DFT results

Calculations on Sr₂CaNSb (Imma, No. 74) with DFT (PBEsol) (remark: doubtful: the gap is so narrow that the bands may be crossed or inverted) yield a computed energy band gap of 0.05 eV.

Calculations on ZrSnO₄ (Pmmm, No. 47) with r2SCAN50 yield a computed energy band gap of 7.28 eV.

Calculations on Ga4NSb3 (P3m1) with PBEsol+D3(BJ) yield a computed energy band gap of 0.00 eV.

Calculations on Ti₅Ga (Cmmm, No. 65) (at the lattice parameters of Ti₅Sn) with r2SCAN+SOC yield a computed energy band gap of 0.00 eV.

With evGW0@r2SCAN, we obtain for C₁₀H₅Cl₂NO₂ (P-1, No. 2) (at 3 GPa) a computed energy band gap of 4.89 eV.

With HSE06+D3(BJ), we obtain for SbS (P-3m1, No. 164) a computed energy band gap of 0.00 eV.

Calculations on thiourea (CH₄N₂S) phase VI (at 3 GPa) with HLE17 yield a computed energy band gap of 3.50 eV.

With HSE06+D3(BJ), we obtain for MgZn₅O₆ (C222, No. 21) (under biaxial strain of +1.6% in the (010) plane) a computed energy band gap of 2.72 eV.